Calculations on Sb-substituted α-Ga2O3 (R-3c) ([Sb] = 2.6×10²¹ cm⁻³, 6.25% of Ga sites) (neutral dopants in a periodic supercell, undoped r2SCAN lattice parameters, without SOC) with LAK on r²SCAN geometries (remark: not checked against measurements) yield a mean energy of the Sb p level in the conduction band relative to the VBM of 6.88 eV, a bottom of the Sb p level in the conduction band (above the valence band edge) of 6.40 eV, a top of the Sb p level in the conduction band above the valence band edge of 7.16 eV, an electron occupancy of the resonant Sb p level in the conduction band of 0.0 % and a share on Sb of the Sb p level in the conduction band of 39 %.